| Compound | Space group | Case | Theory | Remark | Result |
|---|---|---|---|---|---|
| Ti4CuSi4 | C2/m | (010) surface, 5.4 Å film | MACE-MPA-0 (machine-learned potential) | - | surface energy per unit area 2.11 J m⁻² |
| BaCu2InS4 | I-42m, no. 121 | neutral Ba vacancy, 32-atom cell | DFT (r2SCAN) | doubtful: the average over energy may be far from the value at the Fermi level itself, and can even change the other way | density of states N(E) averaged over approximately EF ± 0.4 eV 0.414 states/eV per atom |
| 3R-WS2 | - | 2D slab, 1 layer | r²SCAN+D3(BJ) | - | electron affinity (EA) 3.93 eV |
| BaZrP2 | R-3m, no. 166 | - | r²SCAN+SOC | doubtful: it includes the strain energy of another functional's geometry | ΔEf -1.36 eV per atom |
| Li3Ta2NbCo3Al3 | Imm2, no. 44 | - | PET-OMat-S+D3(BJ) (machine-learned potential) | - | compression modulus 159 GPa |
| Fr2ScAgCl6 | Fm-3m | (110) surface, 11.0 Å film | hybrid DFT (HSE06) | - | computed lowest direct band-gap energy E_dir 4.565 eV |
| YPd2Si | P6_3/mmc, no. 194 | neutral interstitial Pd, 32-atom cell | hybrid DFT (HSE06) | - | density of states N(E) averaged over approximately EF ± 0.4 eV 0.394 states/eV per atom |
| TiW2 | Fd-3m, no. 227 | - | DFT (LDA) | - | density of states N(E) averaged over approximately EF ± 0.4 eV 0.550 states/eV per atom |